Within ωB97M-V//ωB97X-D3(BJ), the gas-phase ligand exchange via proton transfer NbCl$_5$ + (CH$_3$)$_3$CNH$_2$ → Nb((CH$_3$)$_3$CNH)Cl$_4$ + HCl (remark: this method missed its lab check on activation energies) is found to have a singlet TS enthalpy relative to isolated reactants (T = 298 K) of 28.3 kJ mol⁻¹.